Within HISS, an N vacancy near the interface of SiO2 on Si3N4 (model 2) (6.3 Å into the amorphous Si3N4 from interface 2, at a site bonded to 3 Si) (remark: one site in one model; a metastable level in HSE06; the glass itself may hold the carrier; the defect moves or rebonds away from this site; not converged with the cell's size; the same calculation in HSE06 missed its lab check) is found to have a defect level (-1/-2) above EV of a-Si3N4 of 4.75 eV and a defect level (-2/-3) above EV of a-Si3N4 of 4.63 eV. a silicon vacancy close to the Si(111)/Si3N4 interface (3.7 Å into the Si from interface 1, at a site bonded to 4 Si) was studied in HSE06 (remark: one site in one model; one charge is only metastable; the defect moves or rebonds away from this site; this method missed its lab check), where its defect level (+1/0) above EV of a-Si3N4 equals 0.72 eV, its EC − Et (+1/0, a-Si3N4) equals 3.72 eV, its Et − Ev (-1/-2), Si equals 1.43 eV, its CTL (-1/-2) depth below the Si CBM equals -0.31 eV, its defect level (-1/-2) above EV of a-Si3N4 equals 2.90 eV and its EC − Et (-1/-2, a-Si3N4) equals 1.54 eV. Within HISS, hydrogen interstitial close to the amorphous Al2O3/amorphous Si3N4 interface (3.8 Å into the amorphous Si3N4 from interface 2, bonded to 1 N at charge +1, bonded to 1 Si at charge -1) (remark: one site in one model; a metastable level in HSE06; its rebonding leaves an atom further out short of a bond; the H stays a proton, with its electrons on the stack's own atoms; not converged with the cell's size; its depth differs with its charge; the same calculation in HSE06 missed its lab check) is found to have a defect level (0/-1) above EV of a-Si3N4 of 1.33 eV.